Calculated properties

Zr3TaN2 in Cmcm, (332) surface by r2SCAN -> E_surf 2.46 J m⁻²